First-principles data

AMSET without the carriers' screening of phonons (r2SCAN's bands fitted to HSE06's, with spin-orbit coupling) run on SnCa₂ (space group Pnma), temperature: 600, bands: hse06, carriers: electrons, doping: 19 finished: AMSET thermopower at n = 10¹⁹ cm⁻³ and T = 600 K = -356 μV K⁻¹
AMSET without the carriers' screening of phonons (r2SCAN's bands fitted to HSE06's, with spin-orbit coupling) run on Sn₂Cu₃Ge₃P₆ (space group I4̄3m), temperature: 600, bands: hse06, carriers: electrons, doping: 19 finished: AMSET thermopower at n = 10¹⁹ cm⁻³ and T = 600 K = -413 μV K⁻¹, n-type PF_max at 600 K calculated with AMSET = 137.1 μW/(cm K²), n-type PF_max at 600 K (AMSET, best axis) = 137.1 μW/(cm K²), thermoelectric power factor (PF) anisotropy ratio, best/worst axis, with electron doping optimised for the best axis (AMSET, T = 600 K) = 1.0, maximum figure of merit zT under electron doping at 600 K using an assumed lattice thermal conductivity = 2.86